nonpolar orthorhombic Pbcn polymorph of Hf0.5Zr0.5O2 at an Ti cation fraction of 6.25%, zero pressure, one Hf15Zr15Ti2O64 SQS
functional: HSE06 on r2SCAN+rVV10 geometries
remark: not checked against measurements
highest filled level relative to the polar Pca21 phase's (aligned at the anions): -0.40 eV
lowest empty level relative to the polar Pca21 phase's (aligned at the anions): 0.20 eV

tetragonal (P42/nmc) HfO2 with Al on 12.5% of the cation sites and compensating vacancies on 3.12% of the O sites, with the dopants clustered on neighbouring sites, stress-free, Hf28Al4O62 cell
functional: HSE06 on r2SCAN+rVV10 geometries
remark: not checked against measurements; the tetragonal cell is distorted, and is tetragonal only on average
highest filled level relative to the polar Pca21 phase's (aligned at the anions): -0.07 eV
lowest empty level relative to the polar Pca21 phase's (aligned at the anions): 0.37 eV

tetragonal (P42/nmc) ZrO2 with Sc on 3.12% of the cation sites and Nb on 3.12% of the cation sites, stress-free, one quasi-random Zr30ScNbO64 cell
functional: HSE06 on r2SCAN+rVV10 geometries
remark: not checked against measurements
highest filled level relative to the polar Pca21 phase's (aligned at the anions): -0.19 eV
lowest empty level relative to the polar Pca21 phase's (aligned at the anions): 0.11 eV

tetragonal P42/nmc Hf0.5Zr0.5O2 with Sc and Ta substituting 3.12% and 3.12% of the cations, respectively, zero pressure, one Hf15Zr15ScTaO64 SQS
functional: HSE06 on r2SCAN+rVV10 geometries
remark: not checked against measurements
highest filled level relative to the polar Pca21 phase's (aligned at the anions): -0.17 eV
lowest empty level relative to the polar Pca21 phase's (aligned at the anions): 0.08 eV

Sc-substituted Pbca Hf0.5Zr0.5O2 (6.25% of cation sites) carrying both compensating (1.56%) and uncompensated (3.12%) vacancies on the O sublattice, zero pressure, one Hf15Zr15Sc2O61 SQS
functional: HSE06 on r2SCAN+rVV10 geometries
remark: not checked against measurements
highest filled level relative to the polar Pca21 phase's (aligned at the anions): 0.26 eV
lowest empty level relative to the polar Pca21 phase's (aligned at the anions): -0.38 eV

P21/c monoclinic HfO2 with 12.5% Al and 6.25% Ge cation-site substitution and 3.12% compensating O-site vacancies, zero pressure, one Hf26Al4Ge2O62 SQS
functional: HSE06 on r2SCAN+rVV10 geometries
remark: not checked against measurements; the polar phase is strongly distorted
highest filled level relative to the polar Pca21 phase's (aligned at the anions): 0.14 eV
lowest empty level relative to the polar Pca21 phase's (aligned at the anions): -0.14 eV

Sc/Ta co-doped orthorhombic Pbcn HfO2 with 6.25% Sc and 6.25% Ta on the cation sites, zero pressure, one Hf28Sc2Ta2O64 SQS
functional: HSE06 on r2SCAN+rVV10 geometries
remark: not checked against measurements
highest filled level relative to the polar Pca21 phase's (aligned at the anions): -0.37 eV
lowest empty level relative to the polar Pca21 phase's (aligned at the anions): 0.14 eV

monoclinic (P21/c) ZrO2 with Fe on 12.5% of the cation sites and compensating vacancies on 3.12% of the O sites, stress-free, one quasi-random Zr28Fe4O62 cell
functional: HSE06 on r2SCAN+rVV10 geometries
remark: not checked against measurements
highest filled level relative to the polar Pca21 phase's (aligned at the anions): -0.13 eV
lowest empty level relative to the polar Pca21 phase's (aligned at the anions): 0.07 eV

antipolar orthorhombic (Pbca) HfO2 with V on 12.5% of the cation sites and N on 6.25% of the anion sites, stress-free, one quasi-random Hf28V4O60N4 cell
functional: HSE06 on r2SCAN+rVV10 geometries
remark: not checked against measurements
highest filled level relative to the polar Pca21 phase's (aligned at the anions): -0.14 eV
lowest empty level relative to the polar Pca21 phase's (aligned at the anions): -0.15 eV

Ge-doped monoclinic Hf0.5Zr0.5O2 (P21/c) with 3.12% of cation sites doped and uncompensated O vacancies on 1.56% of O sites, zero pressure, one Zr16Hf15GeO63 SQS
functional: HSE06 on r2SCAN+rVV10 geometries
remark: not checked against measurements
highest filled level relative to the polar Pca21 phase's (aligned at the anions): 0.06 eV
lowest empty level relative to the polar Pca21 phase's (aligned at the anions): -0.13 eV

Mo:ZrO2, monoclinic P21/c, with Mo on 6.25% and compensating vacancies on 3.12% of the cation sites, zero pressure, one Zr29Mo2O64 SQS
functional: HSE06 on r2SCAN+rVV10 geometries
remark: not checked against measurements
highest filled level relative to the polar Pca21 phase's (aligned at the anions): -0.09 eV
lowest empty level relative to the polar Pca21 phase's (aligned at the anions): -0.08 eV

antipolar ZrO2 (orthorhombic, Pbca, No. 61) with site occupancies of 6.25% Sc (cation) and 3.12% F (anion), zero pressure, one Zr30Sc2O62F2 SQS
functional: HSE06 on r2SCAN+rVV10 geometries
remark: not checked against measurements
highest filled level relative to the polar Pca21 phase's (aligned at the anions): -0.11 eV
lowest empty level relative to the polar Pca21 phase's (aligned at the anions): -0.16 eV

tetragonal (P42/nmc) HfO2 with Ga on 12.5% of the cation sites and Nb on 12.5% of the cation sites, stress-free, one quasi-random Hf24Ga4Nb4O64 cell
functional: HSE06 on r2SCAN+rVV10 geometries
remark: not checked against measurements; the tetragonal cell is distorted, and is tetragonal only on average
highest filled level relative to the polar Pca21 phase's (aligned at the anions): -0.21 eV
lowest empty level relative to the polar Pca21 phase's (aligned at the anions): -0.10 eV

tetragonal P42/nmc ZrO2 with Y substituting 3.12% of the cation sites and F substituting 1.56% of the anion sites, zero pressure, one Zr31YO63F SQS
functional: HSE06 on r2SCAN+rVV10 geometries
remark: not checked against measurements
highest filled level relative to the polar Pca21 phase's (aligned at the anions): -0.17 eV
lowest empty level relative to the polar Pca21 phase's (aligned at the anions): -0.01 eV

cation-anion co-doped m-ZrO2 (P21/c), La on 3.12% of cation sites, F on 1.56% of anion sites, zero pressure, one Zr31LaO63F SQS
functional: HSE06 on r2SCAN+rVV10 geometries
remark: not checked against measurements
highest filled level relative to the polar Pca21 phase's (aligned at the anions): -0.01 eV
lowest empty level relative to the polar Pca21 phase's (aligned at the anions): -0.28 eV

6.25 cat.% Gd + 3.12 cat.% Si co-doped tetragonal ZrO2 (P42/nmc) with compensating O vacancies on 1.56% of O sites, zero pressure, one Zr29Gd2SiO63 SQS
functional: HSE06 on r2SCAN+rVV10 geometries
remark: not checked against measurements; 4f levels left out
highest filled level relative to the polar Pca21 phase's (aligned at the anions): -0.15 eV
lowest empty level relative to the polar Pca21 phase's (aligned at the anions): 0.29 eV